Simulation summary

Task: estimate the transition-state theory on optB88-vdW//r2SCAN+rVV10 (no better than guessing on published processes) result for the initial uptake of (tert-butylimido)tris(dimethylamido)tantalum after the inhibitor aniline (100 Pa; a layer with a one-molecule gap in each cell wherever it stays) on bare Ru(0001) versus amorphous SiO2 with 4.1 OH per nm² (precursor at 10 Pa) (remark: r2SCAN+rVV10 missed its lab check on sticking probabilities; first steps on ideal surfaces, not a film's selectivity; one patch of a glass that a learned potential made; the limits are for a further step that takes 1 s or no time; the slab has a lower form; this approach missed its lab check on selectivity; uptake on Ru(0001) may be too high).
Answer: lower limit of log10 of the uptake rate on Ru(0001) over that on SiO2 (250 °C) -7.0, lower limit of log10 of the uptake rate on Ru(0001) over that on SiO2 (350 °C) -9.5, upper limit of log10 of the uptake rate on Ru(0001) over that on SiO2 (250 °C) 0.0 and upper limit of log10 of the uptake rate on Ru(0001) over that on SiO2 (350 °C) -0.4